DFT results

With DFT-r2SCAN, we obtain for a neutral vacant Mn site in MnFe6Ge6 (space group #191) (Mn-rich) an energy of formation with atoms fixed at their unrelaxed positions of 0.79 eV and a change in total magnetic moment of -4.4 Bohr magnetons.